First-principles data

Q: What does HSE06@PBE give for a sheet of CdHgBr4 (C2/m) (2 layers)?
A: The EA is 4.61 eV.

Q: What does PW91+U give for the (11$\bar{2}$0) face of hexagonal ZnS (7.7 Å film) (remark: doubtful: it includes the strain energy of another functional's geometry)?
A: The specific surface energy is 0.41 J m-2.

Task: estimate the DFT-HSE06 result for ordered Mg$_{0.5}$CdZn$_{0.5}$SO (Amm2, No. 38).
Answer: computed largest energy gap near the Fermi level 2.282 eV and computed electronic gap between occupied and empty levels 2.282 eV

Q: What does DFT-PBEsol give for Sb substituting for Mg in KMgAs (P63mc) (1 in 8)?
A: The energy of substitution is 0.98 eV.

Task: estimate the DFT-PBE result for the (100) face of FeSbAs (Pmn2$_1$, No. 31) (7.5 Å film) (remark: doubtful).
Answer: computed E$_{gap}$ 0.00 eV

Q: What does PBE0 give for BaSrTiSnO6 (F-43m)?
A: The computed E$_{gap}$ is 5.53 eV.

Q: What does PET-MAD-S 1.6 (machine-learned potential) give for Ca4Si6BC (R3)?
A: The volume per atom is 18.0 Å³/atom.

Task: estimate the DFT (LDA) result for oxygen-site phosphorus (PO) (site 1 of 2) in NaO (sodium oxide) (P31m, No. 157) (1 in 18) (remark: doubtful).
Answer: computed largest energy gap near the Fermi level 0.717 eV

Task: estimate the DFT-PBE result for the (11$\bar{2}$0) face of TiNiSi$_4$ (titanium nickel silicide) (R$\bar{3}$m, No. 166) (7.3 Å film).
Answer: electron work function 4.38 eV

Q: What does RPBE give for a (001) film of FeB (about 7 Å thick)?
A: The total magnetic moment per atom is 0.69 μ_B/atom.

Q: What does SevenNet-l3i5 (machine-learned potential) give for the (001) surface of rock-salt RbCl (Fm-3m) (9.8 Å film)?
A: The specific surface energy is 0.11 J m-2.

Q: What does DFT-PBEsol give for a neutral missing nitrogen atom (VN) (site 8 of 8) in Al$_3$Ta$_3$N$_8$ (aluminum tantalum nitride) (Pm, No. 6) (42-atom cell) (remark: doubtful: the moment doesn't fit the electron count, so bands are partly filled on this k-mesh)?
A: The total magnetization of the cell is 0.823 μ_B and the largest single-site spin moment (m$_{max}$) is 0.045 μ_B.

Task: estimate the LAK result for Ce substituting for La in tetragonal LaC2 (I4/mmm) (1 in 8) (remark: doubtful).
Answer: electronic density of states near the Fermi level (within about 0.4 eV) 0.577 states/eV per atom

Task: estimate the DFT-PBEsol result for the (11$\bar{2}$0) face of CdPbSTe (R3m, No. 160) (4.3 Å film) (remark: doubtful: it includes the strain energy of another functional's geometry).
Answer: specific surface energy 0.18 J m-2

Q: What does MACE-MPA-0 (machine-learned potential) give for molybdenum-site rhenium (ReMo) in MoFe$_2$B$_4$ (molybdenum iron boride) (Immm, No. 71) (1 in 5)?
A: The energy of substitution is 1.36 eV.

Task: estimate the PET-MAD-S 1.6 (machine-learned potential) result for the (001) face of TiNiGe (titanium nickel germanide) (Pnma, No. 62) (10.5 Å film).
Answer: specific surface energy 2.48 J m-2

Task: estimate the PBE+D3(BJ) result for Bi2SeS2 (Pm).
Answer: average nearest-neighbor distance around S (CN = 3) 2.801 angstrom and average nearest-neighbor distance around Se (CN = 3) 2.934 angstrom

Q: What does PET-OMat-S (machine-learned potential) give for a 2D sheet of SnHfTeSSe$_2$?
A: The alloy formation energy referenced to the corresponding HfSnS$_2$Se$_2$ and HfSnTe$_2$Se$_2$ sheets is 6.778 meV per atom.

Q: What does optB86b-vdW give for the (010) surface of WHfO4 (Pmmm) (10.3 Å film) (remark: doubtful: it includes the strain energy of another functional's geometry)?
A: The specific surface energy is 1.42 J m-2.

Task: estimate the DFT (LDA) result for AlGaZnO$_4$ (aluminum gallium zinc oxide) (R3m, No. 160).
Answer: volume per atom 10.1 Å³/atom

Q: What does DFT (LDA) give for a 2D sheet of ordered MoTe$_{1.5}$S$_{0.5}$ (Cm, No. 8) (2 layers)?
A: The computed minimum direct band gap is 0.754 eV.

Q: What does r2SCAN+D3(BJ) give for a 2D sheet of BiSb$_3$Se$_3$Te$_3$ (Cm, No. 8) (2 layers)?
A: The average nearest-neighbor distance ⟨d$_{NN}$⟩ is 2.888 angstrom, the thickness d from the bottommost to the topmost atom is 17.56 angstrom and the mean interlayer distance is 10.13 angstrom.

Q: What does SCAN give for ScAlN2 (P3m1)?
A: The computed largest energy gap near the Fermi level is 3.580 eV and the computed electronic gap between occupied and empty levels is 3.580 eV.

Q: What does rVV10 give for selenium-site phosphorus (PSe) in ordered In$_{0.5}$Ga$_{0.5}$S$_{0.5}$Se$_{0.5}$ (P$\bar{6}$m2, No. 187) (1 in 8) (remark: doubtful: the moment doesn't fit the electron count, so bands are partly filled on this k-mesh)?
A: The total magnetization of the cell is 0.556 μ_B and the largest single-site spin moment (m$_{max}$) is 0.067 μ_B.